DFT results

With r²SCAN+rVV10, we obtain for Bi4As2S3 [P-3m1] an electron mass m* in the basal (ab) plane of 0.092 m₀.

Calculations on Sc2IrGa5 [I4/mmm] with r²SCAN yield an average volume per atom of 16 A^3/atom.

With r²SCAN+rVV10, we obtain for Ca2ScHfBi4 [P2/m] a Drude plasma energy ħΩ_p of 2.95 eV, a Fermi velocity vF (rms) of 6.28 ×10⁵ m/s, a ρ0λ product of 37.6 ×10⁻¹⁶ Ω m², a minimum plasma frequency of 2.26 eV, a largest intraband plasma frequency of 3.25 eV and a resistivity–mean free path product along the best axis of 30.2 ×10⁻¹⁶ Ω m².

Calculations on Ca2NpIr3 [R-3m] with r²SCAN yield an E_form of -0.6 eV atom⁻¹.

Calculations on SrCu2Si [R-3m] with r²SCAN yield an average atomic basin volume of strontium from Bader analysis of 20.6 Å³, an average atomic basin volume of copper from Bader analysis of 17.4 Å³ and an average atomic basin volume of silicon from Bader analysis of 22.8 Å³.

Calculations on V2RuRh9 [P4/mmm] with r²SCAN yield a partial DOS of V 3d states at EF per eV and V atom of 0.80, a partial DOS of Ru 4d states at EF per eV and Ru atom of 1.50 and a partial DOS of Rh 4d states at EF per eV and Rh atom of 0.63.

With r²SCAN, we obtain for GdAg2Si2 [I4/mmm] an unscreened Drude plasma energy of 4.15 eV, a lowest of the three principal unscreened plasma energies of 3.81 eV, a lowest plasmon energy of 14.76 eV, a solar absorptance αs (opaque) of 47 %, a visible light transmittance of a 10 nm film of 28 % and a bandwidth of hyperbolic dispersion of 0.00 eV.

With r²SCAN, we obtain for TiTaNb14 [Cmmm] a partial DOS of Ti 3d states at EF per eV and Ti atom of 1.83, a partial DOS of Ta 5d states at EF per eV and Ta atom of 1.08 and a partial DOS of Nb 4d states at EF per eV and Nb atom of 1.17.